1. reduced-density amorphous InGaZnO$_{4}$ (ρ = 4.75 g cm⁻³), O atom (neighbours Ga at 1.81 Å (which has 4 O), Ga at 1.86 Å (4 O), In at 2.08 Å (5 O)), undefected host, quenched structure no. 4: LAK ΔSCF on r2SCAN geometries (remark: not checked against measurements; a learned potential made the glass) O 1s BE shift vs. mean O BE of the defect-free film 0.51 eV